Calculated properties

Formula	Space group	Theory	Result
Sc<sub>6</sub>PtAl<sub>5</sub>	Cmmm	DFT (r2SCAN)	states at the Fermi level per eV per atom of its element (Sc 3d) 0.68; states at the Fermi level per eV per atom of its element (Pt 5d) 0.74; states at the Fermi level per eV per atom of its element (Al 3p) 0.18
Ca<sub>2</sub>Pt<sub>2</sub>In<sub>3</sub>Sn	Cm	DFT (r2SCAN)	states at the Fermi level per eV per atom of its element (Ca 3d) 0.27; states at the Fermi level per eV per atom of its element (Pt 5d) 0.16; states at the Fermi level per eV per atom of its element (In 5s) 0.051; states at the Fermi level per eV per atom of its element (In 5p) 0.34; states at the Fermi level per eV per atom of its element (Sn 5s) 0.046; states at the Fermi level per eV per atom of its element (Sn 5p) 0.31